Q: What does r²SCAN+rVV10 give for TeZr in #129?
A: The exfoliation energy per unit area is 31.9 meV/Å^2, the E$_{exf}$ per atom is 115 meV per atom, the density of states D(E$_F$) of the free-standing layer is 0.62 per eV per atom, the monolayer WF is 3.67 eV and the overall nucleus-to-nucleus thickness of the 2D sheet is 4.30 angstrom.

Q: What does r²SCAN+rVV10 give for Re3Se4Cl in P-1?
A: The exfoliation energy per unit area is 22.4 meV/Å^2, the E$_{exf}$ per atom is 61 meV per atom and the single-layer ionization energy (IE) is 6.68 eV.

Q: What does r²SCAN+rVV10 give for BiSe2 in C2/m?
A: The exfoliation energy per unit area is 35.4 meV/Å^2, the E$_{exf}$ per atom is 182 meV per atom and the single-layer ionization energy (IE) is 4.69 eV.

Q: What does r²SCAN+rVV10 give for Pd$_2$RhTe$_6$ in #162?
A: The exfoliation energy per unit area is 41.0 meV/Å^2, the E$_{exf}$ per atom is 192 meV per atom, the density of states D(E$_F$) of the free-standing layer is 0.22 per eV per atom, the monolayer WF is 5.05 eV and the overall nucleus-to-nucleus thickness of the 2D sheet is 2.92 angstrom.

Task: estimate the r²SCAN+rVV10 result for Bi$_2$Se$_4$Sr in #166.
Answer: exfoliation energy per unit area 17.9 meV/Å^2, E$_{exf}$ per atom 40 meV per atom and single-layer ionization energy (IE) 6.41 eV

Task: estimate the r²SCAN+rVV10 result for HfP$_2$S$_8$ in #12.
Answer: exfoliation energy per unit area 14.2 meV/Å^2, E$_{exf}$ per atom 68 meV per atom, single-layer ionization energy (IE) 5.97 eV and electron affinity E$_{EA}$ of the free-standing monolayer 4.78 eV

Task: estimate the r²SCAN+rVV10 result for F$_4$H$_3$NZr in #2.
Answer: exfoliation energy per unit area 32.7 meV/Å^2, E$_{exf}$ per atom 41 meV per atom, single-layer ionization energy (IE) 7.76 eV and electron affinity E$_{EA}$ of the free-standing monolayer 1.88 eV

Task: estimate the r²SCAN+rVV10 result for AlSb2Te2BrCl4 in C2/c.
Answer: exfoliation energy per unit area 28.5 meV/Å^2, E$_{exf}$ per atom 79 meV per atom, single-layer ionization energy (IE) 7.46 eV and electron affinity E$_{EA}$ of the free-standing monolayer 6.59 eV

Q: What does r²SCAN+rVV10 give for Br$_6$CaCe in #12?
A: The exfoliation energy per unit area is 11.8 meV/Å^2, the E$_{exf}$ per atom is 70 meV per atom, the single-layer ionization energy (IE) is 7.54 eV, the electron affinity E$_{EA}$ of the free-standing monolayer is 6.33 eV and the overall nucleus-to-nucleus thickness of the 2D sheet is 3.85 angstrom.

Q: What does r²SCAN+rVV10 give for RhTeAt in C2/m?
A: The exfoliation energy per unit area is 18.5 meV/Å^2, the E$_{exf}$ per atom is 85 meV per atom and the single-layer ionization energy (IE) is 5.04 eV.

Q: What does r²SCAN+rVV10 give for Li2TeO3 in C2/c?
A: The exfoliation energy per unit area is 18.3 meV/Å^2, the E$_{exf}$ per atom is 36 meV per atom and the single-layer ionization energy (IE) is 5.71 eV.

Task: estimate the r²SCAN+rVV10 result for C$_2$H$_8$Li$_2$N$_{10}$O$_3$ in #2.
Answer: exfoliation energy per unit area 33.4 meV/Å^2, E$_{exf}$ per atom 51 meV per atom, exfoliation energy of the unrelaxed monolayer 42.7 meV/Å^2 and single-layer ionization energy (IE) 5.47 eV

Task: estimate the r²SCAN+rVV10 result for AgAuF$_4$ in #15.
Answer: exfoliation energy per unit area 25.5 meV/Å^2, E$_{exf}$ per atom 104 meV per atom and single-layer ionization energy (IE) 7.14 eV

Task: estimate the r²SCAN+rVV10 result for MnSe$_2$ in #64.
Answer: exfoliation energy per unit area 19.3 meV/Å^2, E$_{exf}$ per atom 71 meV per atom, exfoliation energy from a more stable stacking 20.7 meV/Å^2 and monolayer WF 5.22 eV

Q: What does r²SCAN+rVV10 give for I$_6$Mg$_2$Sc in #12?
A: The exfoliation energy per unit area is 12.7 meV/Å^2, the E$_{exf}$ per atom is 63 meV per atom, the monolayer WF is 3.38 eV, the overall nucleus-to-nucleus thickness of the 2D sheet is 3.44 angstrom and the interlayer distance in the bulk crystal is 6.88 angstrom.

Q: What does r²SCAN+U+rVV10 give for F$_4$FeGe in #15?
A: The exfoliation energy per unit area is 11.9 meV/Å^2, the E$_{exf}$ per atom is 24 meV per atom, the exfoliation energy from a more stable stacking is 13.8 meV/Å^2, the single-layer ionization energy (IE) is 5.74 eV and the electron affinity E$_{EA}$ of the free-standing monolayer is 2.46 eV.